When the reaction cyclo[CCHCHCH(O)CHCH]* → cyclo[CCCHCH(O)CHCH]* + H* on Mo(110) is calculated with harmonic transition-state theory on r2SCAN+rVV10//rev-vdW-DF2 (remark: the same calculation in rev-vdW-DF2 missed its lab check on barriers), the log10(k_f/s⁻¹) at 200 °C is 9.9, the log10(k_f/s⁻¹) at 300 °C is 10.4, the log10(k_f/s⁻¹) at 400 °C is 10.8 and the log10 of the site-normalized backward rate constant in s⁻¹ at unit coverages, 300 °C is 3.9.
We ran harmonic transition-state theory on RPBE//rev-vdW-DF2 on the loss of one O atom from adsorbed CH3O to the Al/Ir-terminated IrAl(110) surface, leaving CH3* and O* and found that its log10(k_f/s⁻¹) at 200 °C is -2.5, its log10(k_f/s⁻¹) at 300 °C is 0.3, its log10(k_f/s⁻¹) at 400 °C is 2.3 and its log10 of the site-normalized backward rate constant in s⁻¹ at unit coverages, 300 °C is -3.3.
We ran harmonic transition-state theory on rev-vdW-DF2 on the reaction HCl* + O* → OH* + Cl* on W(110) (remark: this method missed its lab check on barriers; no saddle, as the path falls straight to the products) and found that its log10(k_f/s⁻¹) at 200 °C, per site at unit coverages is 13.0, its log10(k_f/s⁻¹) at 300 °C, per site at unit coverages is 12.9, its log10(k_f/s⁻¹) at 400 °C, per site at unit coverages is 12.6 and its log10 of the site-normalized backward rate constant in s⁻¹ at unit coverages, 300 °C is 5.6.
We ran harmonic transition-state theory on RPBE//rev-vdW-DF2 on the dissociation of adsorbed CH3C(CH2)CH3 into adsorbed CH3C(CH)CH3 and H on Ir(111) and found that its log10(k_f/s⁻¹) at 200 °C is 10.2, its log10(k_f/s⁻¹) at 300 °C is 10.7, its log10(k_f/s⁻¹) at 400 °C is 11.0, its log10 of the site-normalized backward rate constant in s⁻¹ at unit coverages, 300 °C is 8.3 and its log10 of the reaction probability per incident gas molecule at 300 °C is -7.2.
When CH3CHCH_ad → CH3CCH_ad + H_ad on PtSi (011) (Si-terminated, axes b < a < c) is calculated with harmonic transition-state theory on rev-vdW-DF2 (remark: this method missed its lab check on barriers), the log10(k_f/s⁻¹) at 200 °C is -1.9, the log10(k_f/s⁻¹) at 300 °C is 0.5, the log10(k_f/s⁻¹) at 400 °C is 2.2 and the log10 of the site-normalized backward rate constant in s⁻¹ at unit coverages, 300 °C is 0.1.
When the dissociation of adsorbed PF2O into adsorbed PFO and F on Ru(0001) is calculated with harmonic transition-state theory on rev-vdW-DF2 (remark: this method missed its lab check on barriers), the log10(k_f/s⁻¹) at 200 °C is 4.2, the log10(k_f/s⁻¹) at 300 °C is 5.8, the log10(k_f/s⁻¹) at 400 °C is 6.9 and the log10 of the site-normalized backward rate constant in s⁻¹ at unit coverages, 300 °C is 6.6.
When the reaction Ti(HBr)(NH2)Br3* → Ti(NH2)Br3* + HBr* on N/Ti-terminated TiN(100) is calculated with harmonic transition-state theory on optB88-vdW//rev-vdW-DF2 (remark: the same calculation in rev-vdW-DF2 missed its lab check on barriers; a bond is so stretched that an adsorbate may be little more than its pieces; freeing the products takes more than this barrier; only an estimate, as no saddle converged; a reactant or product has no intact minimum), the log10(k_f/s⁻¹) at 200 °C is 11.5, the log10(k_f/s⁻¹) at 300 °C is 11.6 and the log10(k_f/s⁻¹) at 400 °C is 11.6.
When the loss of one Cl atom from adsorbed CH3Cl to the Al/Rh-terminated RhAl(110) surface, leaving CH3* and Cl* is calculated with harmonic transition-state theory on rev-vdW-DF2 (remark: this method missed its lab check on barriers), the log10(k_f/s⁻¹) at 200 °C is 6.1, the log10(k_f/s⁻¹) at 300 °C is 7.4, the log10(k_f/s⁻¹) at 400 °C is 8.4, the log10 of the site-normalized backward rate constant in s⁻¹ at unit coverages, 300 °C is -2.1 and the log10 of the reaction probability per incident gas molecule at 300 °C is -3.9.
When the surface reaction Al(CH3)2Cl(ads) + CoCl2(ads) → Al(CH3)2Cl2(ads) + CoCl(ads) on Al/Co-terminated CoAl(110) is calculated with harmonic transition-state theory on r2SCAN+rVV10//rev-vdW-DF2 (remark: the same calculation in rev-vdW-DF2 missed its lab check on barriers; the energy of spin polarization is rev-vdW-DF2's; close to its periodic image, so may depend on the cell's size; may be too high, as its change with spin is borrowed; only an estimate, as no saddle converged; the slab's lower magnetic state isn't used), the log10(k_f/s⁻¹) at 200 °C, per site at unit coverages is 8.0, the log10(k_f/s⁻¹) at 300 °C, per site at unit coverages is 8.7 and the log10(k_f/s⁻¹) at 400 °C, per site at unit coverages is 9.3.
We ran harmonic transition-state theory on optB88-vdW//rev-vdW-DF2 on the elementary step CH3CHCH* + * → CH2CHCH* + H* on θ-CuAl2(001) with Al termination (remark: the same calculation in rev-vdW-DF2 missed its lab check on barriers) and found that its log10(k_f/s⁻¹) at 200 °C is 1.3, its log10(k_f/s⁻¹) at 300 °C is 3.4, its log10(k_f/s⁻¹) at 400 °C is 4.8 and its log10 of the site-normalized backward rate constant in s⁻¹ at unit coverages, 300 °C is 6.8.
When SiClN(CH3)2(ads) → N(CH3)2(ads) + SiCl(ads) on NiSi2(111) with Si termination is calculated with harmonic transition-state theory on optB88-vdW//rev-vdW-DF2 (remark: the same calculation in rev-vdW-DF2 missed its lab check on barriers), the log10(k_f/s⁻¹) at 200 °C is 10.1, the log10(k_f/s⁻¹) at 300 °C is 10.7, the log10(k_f/s⁻¹) at 400 °C is 11.2 and the log10 of the site-normalized backward rate constant in s⁻¹ at unit coverages, 300 °C is 10.7.
We ran harmonic transition-state theory on r2SCAN+rVV10//rev-vdW-DF2 on the dissociation of adsorbed CH3CH(CH3)OH into adsorbed CH3CH(CH2)OH and H on Cu(111) (remark: the same calculation in rev-vdW-DF2 missed its lab check on barriers) and found that its log10(k_f/s⁻¹) at 200 °C is -1.2, its log10(k_f/s⁻¹) at 300 °C is 1.1, its log10(k_f/s⁻¹) at 400 °C is 2.7, its log10 of the site-normalized backward rate constant in s⁻¹ at unit coverages, 300 °C is 6.6 and its log10 of the reaction probability per incident gas molecule at 300 °C is -9.1.
When *MoO(OH)Br2 → *MoO2Br2 + *H on t-MoSi2(112) (tetragonal phase, Si-terminated) is calculated with harmonic transition-state theory on optB88-vdW//rev-vdW-DF2 (remark: the same calculation in rev-vdW-DF2 missed its lab check on barriers; the surface itself rearranges; the saddle is mainly another motion than the bond's breaking; further bonds break past the saddle), the log10(k_f/s⁻¹) at 200 °C is 2.6, the log10(k_f/s⁻¹) at 300 °C is 4.4, the log10(k_f/s⁻¹) at 400 °C is 5.8 and the log10 of the site-normalized backward rate constant in s⁻¹ at unit coverages, 300 °C is 0.7.
When the loss of one H atom from adsorbed CH3CH(CH3)NCCHN to the Co/Si-terminated CoSi(100) surface, leaving CH3C(CH3)NCCHN* and H* is calculated with harmonic transition-state theory on r2SCAN+rVV10//rev-vdW-DF2 (remark: the same calculation in rev-vdW-DF2 missed its lab check on barriers; the slab's lower magnetic state isn't used), the log10(k_f/s⁻¹) at 200 °C is 3.5, the log10(k_f/s⁻¹) at 300 °C is 5.1, the log10(k_f/s⁻¹) at 400 °C is 6.2 and the log10 of the site-normalized backward rate constant in s⁻¹ at unit coverages, 300 °C is 8.7.
When the decomposition of surface-bound RhCl(PF3)2 to surface-bound Rh(PF3)2 and Cl on Rh(111) with 12.7 coadsorbed H atoms per nm² (1.57 nm² surface supercell) is calculated with harmonic transition-state theory on rev-vdW-DF2 (remark: this method missed its lab check on clean surfaces' barriers; may be too fast, as any rise to the separated fragments isn't counted), the log10(k_f/s⁻¹) at 200 °C is 9.5, the log10(k_f/s⁻¹) at 300 °C is 10.0, the log10(k_f/s⁻¹) at 400 °C is 10.4 and the decadic logarithm of the reactive sticking coefficient at 300 °C in the absence of blocking by the layer is 0.0.
When the reaction Al(N(CH3)2)2(iPr-amd)* → Al(N(CH3)2)2* + iPr-amd* on Al/Ni-terminated NiAl(110) (iPr-amd: N,N'-diisopropylacetamidinate) is calculated with harmonic transition-state theory on rev-vdW-DF2 (remark: this method missed its lab check on barriers; the barrier may be too low, as DFT didn't follow the whole path), the log10(k_f/s⁻¹) at 200 °C is 6.0, the log10(k_f/s⁻¹) at 300 °C is 7.1, the log10(k_f/s⁻¹) at 400 °C is 7.8, the log10 of the site-normalized backward rate constant in s⁻¹ at unit coverages, 300 °C is 5.1 and the log10 of the reaction probability per incident gas molecule at 300 °C is 0.0.
We ran harmonic transition-state theory on r2SCAN+rVV10//rev-vdW-DF2 on the loss of one H atom from adsorbed CH3CH2C to the Al/Sc-terminated Al3Sc(111) surface, leaving CH3CHC* and H* (remark: the same calculation in rev-vdW-DF2 missed its lab check on barriers) and found that its log10(k_f/s⁻¹) at 200 °C is 9.3, its log10(k_f/s⁻¹) at 300 °C is 10.0, its log10(k_f/s⁻¹) at 400 °C is 10.5 and its log10 of the site-normalized backward rate constant in s⁻¹ at unit coverages, 300 °C is 5.3.
We ran harmonic transition-state theory on optB88-vdW//rev-vdW-DF2 on the reaction between adsorbed Ir(CH2CHCH2) and adsorbed H giving adsorbed Ir and adsorbed CH3CHCH2 on Si-terminated IrSi(011) (indexed with b < a < c) (remark: the same calculation in rev-vdW-DF2 missed its lab check on barriers; the saddle is only one stage's, and another may be higher; the barrier may be far too high, as the path may not begin at the reactant's lowest pose; DFT didn't follow the whole path) and found that its log10(k_f/s⁻¹) at 200 °C, per site at unit coverages is -4.3, its log10(k_f/s⁻¹) at 300 °C, per site at unit coverages is -1.2, its log10(k_f/s⁻¹) at 400 °C, per site at unit coverages is 0.9 and its log10 of the site-normalized backward rate constant in s⁻¹ at unit coverages, 300 °C is 6.7.
We ran harmonic transition-state theory on rev-vdW-DF2 on the dissociation of adsorbed SiCl2F2 into adsorbed SiCl2F and F on Si/Ti-terminated C54 TiSi2(131) (a < b < c setting) (remark: this method missed its lab check on barriers; DFT didn't follow the whole path) and found that its log10(k_f/s⁻¹) at 200 °C is 9.5, its log10(k_f/s⁻¹) at 300 °C is 10.0, its log10(k_f/s⁻¹) at 400 °C is 10.4, its log10 of the site-normalized backward rate constant in s⁻¹ at unit coverages, 300 °C is -8.0 and its log10 of the reaction probability per incident gas molecule at 300 °C is -1.0.
When the reaction Hacac* → acac* + H* on Sc/Si-terminated ScSi(010) (axes c < a < b) (Hacac: acetylacetone (enol), acac: acetylacetonate) is calculated with harmonic transition-state theory on optB88-vdW//rev-vdW-DF2 (remark: the same calculation in rev-vdW-DF2 missed its lab check on barriers; the program warned about an electronic state), the log10(k_f/s⁻¹) at 200 °C is 6.0, the log10(k_f/s⁻¹) at 300 °C is 7.2, the log10(k_f/s⁻¹) at 400 °C is 8.1, the log10 of the site-normalized backward rate constant in s⁻¹ at unit coverages, 300 °C is -1.3 and the log10 of the reaction probability per incident gas molecule at 300 °C is 0.0.
When the reaction BH2Cl* → BHCl* + H* on Co(0001) is calculated with harmonic transition-state theory on rev-vdW-DF2 (remark: this method missed its lab check on barriers), the log10(k_f/s⁻¹) at 200 °C is 11.6, the log10(k_f/s⁻¹) at 300 °C is 12.0, the log10(k_f/s⁻¹) at 400 °C is 12.3, the log10 of the site-normalized backward rate constant in s⁻¹ at unit coverages, 300 °C is 10.2 and the log10 of the reaction probability per incident gas molecule at 300 °C is 0.0.
We ran harmonic transition-state theory on RPBE//rev-vdW-DF2 on dissociation of adsorbed MoOI into MoI* and O* on Si-terminated Mo3Si(110) and found that its log10(k_f/s⁻¹) at 200 °C is 4.0, its log10(k_f/s⁻¹) at 300 °C is 5.6, its log10(k_f/s⁻¹) at 400 °C is 6.7 and its log10 of the site-normalized backward rate constant in s⁻¹ at unit coverages, 300 °C is 7.8.
We ran harmonic transition-state theory on r2SCAN+rVV10//rev-vdW-DF2 on the elementary step cyclo[C(CHCH3)CHCHCHCH]* ⟶ cyclo[C(CHCH2)CHCHCHCH]* + H* on the Ru/Si-terminated (110) facet of RuSi in the CsCl structure (remark: the same calculation in rev-vdW-DF2 missed its lab check on barriers) and found that its log10(k_f/s⁻¹) at 200 °C is 4.8, its log10(k_f/s⁻¹) at 300 °C is 6.2, its log10(k_f/s⁻¹) at 400 °C is 7.1, its log10 of the site-normalized backward rate constant in s⁻¹ at unit coverages, 300 °C is 6.8 and its log10 of the reaction probability per incident gas molecule at 300 °C is 0.0.
When the reaction Mo((CH3)3CN)2(HN(CH3)2)(NH)* → Mo((CH3)3CN)2(NH)* + HN(CH3)2* on Mo/N-terminated β-Mo2N(001) is calculated with harmonic transition-state theory on r2SCAN+rVV10//rev-vdW-DF2 (remark: the same calculation in rev-vdW-DF2 missed its lab check on barriers), the log10(k_f/s⁻¹) at 200 °C is 10.5, the log10(k_f/s⁻¹) at 300 °C is 10.9, the log10(k_f/s⁻¹) at 400 °C is 11.2 and the log10 of the site-normalized backward rate constant in s⁻¹ at unit coverages, 300 °C is 2.4.